DFT results

oxygen vacancy (V_O) close to the interface between amorphous HfO2 and amorphous InGaZnO4 (1.0 Å from interface 1 on the amorphous InGaZnO4 side) was studied in HISS (remark: one site in one model; a metastable level in HSE06; the glass itself may hold the carrier; the same calculation in HSE06 missed its lab check), where its +1/0 trap level above the valence band edge of amorphous InGaZnO4 equals 3.21 eV.

Within PBEsol on HSE06 geometries, the model's 5 O atoms bonded to one In and one Si in the amorphous SiO2 in a stack of a-SiO2/a-InGaZnO4 stack (model 2) (remark: atoms' shifts narrowly missed their lab check; one small model of the interface; includes this model's interface dipole) is found to have an average initial-state O 1s core-level shift relative to the mean binding energy inside the amorphous InGaZnO4 of -0.90 eV, a minimum O 1s binding-energy shift in the initial-state approximation, referenced to the mean line inside the amorphous InGaZnO4 layer of -1.37 eV and a maximum O 1s binding-energy shift in the initial-state approximation, referenced to the mean in the amorphous InGaZnO4 interior of -0.52 eV.

a shorted capacitor of wurtzite AlN (0001) between IrO2-ended SrIrO3(001) electrodes (8 cation planes thick, cubic perovskite SrIrO3 strained to fit the film, single domain, planes counted from the interface that the polarization points away from) was studied in r²SCAN+rVV10 (remark: not checked against measurements; an electrode reconstructed; an interface reacted), where its out-of-plane component of the cation–anion relative polar displacement for cation layer 7 equals 0.58 Å and its out-of-plane component of the cation–anion relative polar displacement for cation layer 8 equals 0.25 Å.

Pbcn-phase HfO2 with In and Ta substituting 3.12% and 3.12% of the cations, respectively (cell and ions relaxed to zero stress, single Hf30InTaO64 SQS cell) was studied in DFT-LDA (remark: not checked against measurements), where its computed bandgap energy (counting any defect levels) equals 4.3 eV.

Within ωB97M-V/SMD//B3LYP-D4, the hydrolysis of the Si–O bond in SiH(OSiH3)2–OSiH3 (hydrogen silsesquioxane cluster model) in water (microsolvated by 3 additional waters, in pure water, associative channel) (remark: this method missed its lab check; in ωB97M-V/SMD it lies below a neighboring minimum, so is no barrier from that side) is found to have a Gibbs free energy change from the isolated reactants to the second transition state (hydrogen transfer) at 25 °C of 78.7 kJ mol⁻¹ and a Gibbs free energy of TS3 (Si-O bond cleavage and H transfer) relative to the separated reactants at 25 °C of 80.6 kJ mol⁻¹.

the aqueous oxidation of the Si-H bond of SiH(SiH3)2-H (a cluster model of silicon) by H2O2 with HF (one-step oxidation mechanism, with 3 additional explicit waters, etchant as a preformed complex at 1 M) was studied in DLPNO-CCSD(T)/CBS//B3LYP-D4 plus ωB97M-V/SMD solvation (remark: this method missed its lab check; B3LYP-D4 and ωB97M-V disagree, so the saddle may be misplaced), where its largest free energy barrier at 25 °C measured from the reactants or any preceding minimum equals 147.7 kJ mol⁻¹ and its per-bond log10 TST rate (rate in s⁻¹) for 1 M preassociated etchant at T = 25 °C equals -13.1.

the polar Pca2₁ phase of ZrO2 with 6.25 cat.% Y and compensating vacancies on 1.56% of O sites (film orientation (001), -2% biaxial strain, single quasi-random Zr30Y2O63 supercell, lowest unconstrained path located for switching 32 formula units) was studied in DFT-LDA (remark: not checked against measurements), where its polarization reversal barrier equals 17.3 meV per formula unit.

Within PBE0-D3(BJ)/SMD//B3LYP-D4, the cleavage of the Si–N bond by aqueous F⁻ in the Si(OH)3-NHCH3 cluster model of SiCN (associative pathway, 3 additional explicit waters, etchant concentration 1 mol/L) (remark: this method missed its lab check; ωB97M-V's Si-N barriers are far below those from measured etch rates) is found to have a largest free energy barrier at 25 °C measured from the reactants or any preceding minimum of 45.2 kJ mol⁻¹ and a per-bond log10 TST rate (rate in s⁻¹) for 1 M etchant at T = 25 °C of 4.9.

Within HSE06 at r²SCAN's lattice, an interstitial hydrogen atom in cadmium telluride (q = +1, C3v) is found to have a bond length r(H–Te) at the defect centre (64-site cell, one-point Brillouin-zone sampling) of 1.665 Å.

Within HSE06-D3(BJ)//r²SCAN+rVV10 with a CCSD(T) cluster correction, the etch step (*N)2(*NH)SiF + HF(g) + NH3(g) → (*N)(*NH)SiF2 + *NH + NH3(g) (HF breaking the Si-N back bond (to *N), with NH3 as the proton's relay) on β-Si3N4(0001) with 6.0 OH and 6.0 NH per nm² (1.50 nm² cell) (remark: not checked against measurements; the surface is metastable, as it has a lower form) is found to have a total adsorption energy of the two co-adsorbed reactants (negative for exothermic adsorption) of -1.14 eV, a reaction energy from separated reactants to separated products of 0.06 eV and a reaction energy from separated reactants to adsorbed products of -0.31 eV.

the reaction Ir(C2H4)2(acac)(g) + 7 HCOOH(g) → Ir(s) + 16 CO(g) + 29/2 H2(g) (acac: acetylacetonate) was studied in RPBE//rev-vdW-DF2 (remark: this method missed its lab check, putting depositions too far uphill), where its electronic reaction energy ΔEr equals 16.87 eV, its Gibbs free energy of reaction at 200 °C and 1 bar partial pressure of each gas equals -1.63 eV, its Gibbs free energy of reaction at 300 °C and 1 bar partial pressure of each gas equals -4.71 eV and its Gibbs free energy of reaction at 400 °C and 1 bar partial pressure of each gas equals -7.81 eV.

Within r²SCAN-D4//PBE0-D3(BJ), the gas-phase reaction [TiF4]2 → 2 TiF4 (remark: not checked against measurements) is found to have a dissociation enthalpy ΔH at 298 K of 37.1 kJ mol⁻¹.

the gas-phase dissociative ionization e⁻ + MeSH → CH2SH + H⁺ + 2 e⁻ (parent molecule: methanethiol) was studied in r²SCAN-D4//ωB97X-D3(BJ) (remark: not checked against measurements), where its 0 K thermochemical limit for the reaction equals 17.40 eV.

Within PBE0-D3(BJ)/SMD//B3LYP-D4, Si–Si bond cleavage by aqueous F⁻ at the (100)-like SiF2-Si edge site of the H-terminated Si10 cage cluster (associative pathway, 3 additional explicit waters, etchant concentration 1 mol/L) (remark: this method missed its lab check) is found to have a free energy of the pre-reaction complex with respect to the isolated reactants at 25 °C of 34.2 kJ mol⁻¹, a free energy of intermediate 1 (adduct) at 25 °C with respect to the separated reactants of 4.7 kJ mol⁻¹, a Gibbs energy of the second transition state relative to the separated reactants (Si-O forms and Si-Si breaks, 25 °C) of 51.7 kJ/mol, a G(INT2) − G(separated reactants) at 25 °C (bond broken, new group on the center) of 32.8 kJ mol⁻¹, a ΔG(separated reactants → H-transfer TS3) at 25 °C of 33.9 kJ mol⁻¹ and a ΔG(separated reactants → product complex) at 25 °C of -74.3 kJ mol⁻¹.

CH3CHCHC* dissociation to CH3CCHC* + H* on the CoSi(100) surface exposing both Co and Si was studied in optB88-vdW//rev-vdW-DF2 (remark: not checked against measurements), where its energy change of the surface reaction, each species adsorbed on its own equals 0.29 eV.

Within optB86b-vdW, bilayer Ga2Se3 in the α-In2Se3 structure with oppositely polarized layers (octahedral sides inward, AbBcA BaCcB stacking) (atomic planes listed from the bottom, A/B/C for anions and a/b/c for cations) (remark: not checked against measurements) is found to have an absolute VBM position (referenced to the vacuum above) of -4.960 eV and a vacuum-aligned CBM (top-side vacuum reference) of -4.215 eV.

Within r²SCAN on HSE06 geometries, carbon at a substitutional site adjacent to an interstitial carbon atom in silicon (charge 0, spin 1, about D2d symmetry, nucleus: Si with 4 Si at 2.35 Å, 5.49 Å from the atom with the most spin, mean of 8 alike) is found to have a site spin magnetisation (Voronoi-cell integration) of 0.013 electrons.

the gas-phase reaction Rh(MeCp)(chd) → Rh(cyclo[CH2CHCHCHCHCH])(MeCp) + H (chd: 1,3-cyclohexadiene) was studied in r²SCAN+rVV10//PBE0-D3(BJ) (remark: not checked against measurements), where its enthalpy of reaction at 298 K equals 331.7 kJ mol⁻¹.

the L12 Al3Sc(111) / C11b MoSi2(110) junction (written bottom/top, 4:7 surface unit cells matched, mismatch strain up to 1.8%, each crystal twisted by 10° from the previous one (close-packed rows)) was studied in GGA-PBEsol (remark: the same calculation in r2SCAN missed its lab check; an idealized interface), where its Wad (MoSi2 on Al3Sc) equals 2.65 J/m2.

the elementary step cyclo[CH2CH2CH2CH2CH2]* → cyclo[CH2CH2CH2CH2CH]* + H* on the Rh(211) surface was studied in optB88-vdW//rev-vdW-DF2 (remark: the same calculation in rev-vdW-DF2 missed its lab check), where its activation energy from the adsorbed reactant equals 0.47 eV and its saddle-point energy with respect to the gaseous reactant equals -0.31 eV.

Within HSE06 on r²SCAN geometries, a Zn atom (bonded to 5 O; to 4 O without the defect; 3.93 Å from the defect) at interstitial H (charge -1; as a hydroxyl; nearest metals Ga at 2.2 Å, Zn at 2.3 Å, Ga at 2.7 Å, Ga at 2.7 Å and In at 3.0 Å) in amorphous form of InGaZnO4 (remark: such values missed their lab check; a learned potential made the glass; metals trap two of the electrons, and in HSE06 such forms are almost never as stable as charge +1) is found to have a ⁶⁷Zn quadrupolar coupling constant C_Q of 27.7 MHz.

Within RPBE + transition-state theory with r²SCAN vibrations, AlHf (Cmcm) (Hf-rich by 0.2 at.%) (remark: the same calculation in r2SCAN missed its lab check on diffusion in compounds; a lower path may exist) is found to have a local Arrhenius slope at 300 °C, as an activation energy, of the net-transport (not tracer) diffusivity of Al in the b direction of 3.36 eV, a lg D of Al parallel to b at 100 °C, mass-transport diffusivity rather than tracer diffusivity, D in cm² s⁻¹ of -48.6, a lg D of Al parallel to b at 300 °C, mass-transport diffusivity rather than tracer diffusivity, D in cm² s⁻¹ of -32.7 and a lg D of Al parallel to b at 400 °C, mass-transport diffusivity rather than tracer diffusivity, D in cm² s⁻¹ of -28.3.

H solute occupying an interstice in the Σ9 (114)/[1-10] symmetric tilt GB of bcc Mo (coverage of 1 H per 0.21 nm² of grain boundary, loaded in tension perpendicular to the boundary at 0 K without Poisson contraction, 36-site bicrystal supercell with a smallest lateral dimension of 4.5 Å and boundaries separated by 14 Å, strain referenced to the pristine bicrystal's length) was studied in r²SCAN, where its distance between the H-Mo neighbours that the load stretches most (at the highest stress) equals 3.24 Å, its radius of the largest void, to the nearest nucleus (at the highest stress) equals 2.5 Å and its largest lateral slip between neighbouring atoms (at the highest stress) equals 0.4 Å.

Within r²SCAN+rVV10, CF4 adsorbed on hydroxylated hexagonal La2O3(0001), with 10.0 OH per nm² (coverage 0.83 per nm², intact) (remark: not checked against measurements; one of several forms of this termination; the surface is metastable, as it has a lower form) is found to have an electronic adsorption energy ΔE_ads, exothermic negative of -0.30 eV.